Computed values

amorphous Al30.2Si12.9O28.4N28.4 was studied in r2SCAN+rVV10 (remark: a learned potential made the glass), where its mass per unit volume equals 3.038 g/cm^3, its E equals 191 GPa, its mean cation coordination number equals 4.20, its average bond distance equals 1.809 Å and its formation energy E_f equals -2.13 eV per atom.
Within r2SCAN+rVV10, amorphous Hf16Ta10.4Lu6.2O67.4 (remark: a learned potential made the glass) is found to have a mass per unit volume of 8.839 g/cm^3, an E of 121 GPa, a mean cation coordination number of 6.24, an average bond distance of 2.094 Å and a formation energy E_f of -3.51 eV per atom.
amorphous BC4 (ρ = 3.182 g/cm³) was studied in r2SCAN+rVV10 (remark: a learned potential made the glass), where its mean number of nearest neighbours equals 3.99, its average bond distance equals 1.564 Å, its formation energy E_f equals 0.532 eV per atom and its hydrostatic pressure P equals 17 GPa.
amorphous Al18.2Si18.2O63.6 was studied in r2SCAN+rVV10 (remark: a learned potential made the glass), where its mass per unit volume equals 2.562 g/cm^3, its E equals 86.5 GPa, its mean cation coordination number equals 4.17, its average bond distance equals 1.713 Å and its formation energy E_f equals -3.04 eV per atom.
amorphous Cu55Zr31Al14 was studied in r2SCAN (remark: a learned potential made the glass), where its mass per unit volume equals 7.089 g/cm^3, its mean number of nearest neighbours equals 12.1, its average bond distance equals 2.802 Å and its formation energy E_f equals -0.159 eV per atom.
Within r2SCAN with HSE06's shift, amorphous AsSbTeS (atomic ratio As:Sb:Te:S = 20:50:18:12) (remark: a learned potential made the glass; this method failed a lab check: Tauc gap, between like materials) is found to have a theoretical optical band gap (Tauc) of 0.317 eV.
amorphous AsTeS (atomic ratio As:Te:S = 7:54:39) was studied in r2SCAN with HSE06's shift (remark: a learned potential made the glass), where its index of refraction at 1550 nm equals 3.985.
amorphous GaGeSbS (atomic ratio Ga:Ge:Sb:S = 15:40:5:40) was studied in r2SCAN+D3 (remark: a learned potential made the glass), where its theoretical band gap excluding tail states equals 1.39 eV.
amorphous La37.3Zr3.2O53.5N5.9 was studied in r2SCAN with HSE06's shift (remark: a learned potential made the glass), where its theoretical optical band gap (Tauc) equals 3.25 eV and its index of refraction at 633 nm equals 2.184.
Within r2SCAN+rVV10, amorphous Si29.6Al11O26.7N32.7 (remark: a learned potential made the glass) is found to have a mass per unit volume of 2.928 g/cm^3, an E of 181 GPa, a mean cation coordination number of 4.05, an average bond distance of 1.741 Å and a formation energy E_f of -1.90 eV per atom.
amorphous Si28.6Li9.5O61.9 was studied in r2SCAN with HSE06's shift (remark: a learned potential made the glass), where its theoretical optical band gap (Tauc) equals 7.05 eV and its index of refraction at 633 nm equals 1.498.
Within r2SCAN with HSE06's shift, amorphous SiAsTeS (atomic ratio Si:As:Te:S = 15:5:50:30) (remark: a learned potential made the glass; this method failed a lab check: Tauc gap, between like materials) is found to have a theoretical optical band gap (Tauc) of 0.846 eV.
Within r2SCAN, amorphous FeNbB (atomic ratio Fe:Nb:B = 72:16:12) (remark: a learned potential made the glass) is found to have a mass per unit volume of 7.730 g/cm^3, a mean number of nearest neighbours of 12.3, an average bond distance of 2.580 Å and a formation energy E_f of 0.0688 eV per atom.
amorphous Ti71Bi19W10 oxide was studied in r2SCAN+rVV10 (remark: a learned potential made the glass), where its mass per unit volume equals 5.376 g/cm^3, its E equals 87.5 GPa, its mean cation coordination number equals 5.61, its average bond distance equals 2.013 Å and its formation energy E_f equals -2.86 eV per atom.
amorphous Hf24.6Lu3.7Si3.7Ta1.7O66.3 was studied in r2SCAN (remark: a learned potential made the glass), where its static dielectric constant equals 17.3.
Within r2SCAN with HSE06's shift, amorphous As28Te42Se30 (remark: a learned potential made the glass) is found to have an index of refraction at 1550 nm of 3.925.